At the PBE level, Al3 As3 Ga2 N2 (R3m, rhombohedral) shows a ρ of 4.307 g/cm3, a ⟨dNN⟩ of 2.178 Å, a lattice parameter a of 3.705 Å, a unit-cell edge length c of 46.03 Å and a ⟨d⟩ from the N site to its 4 NNs of 2.131 Å. According to SCAN, Au1 Cu2 Ga1 (Fm-3m, cubic) has a D(E) averaged from about 0.2 eV below to about 0.2 eV above EF of 0.258 states/eV per atom and a mean magnitude of the group velocity on the Fermi surface of 12.43 10⁵ m/s.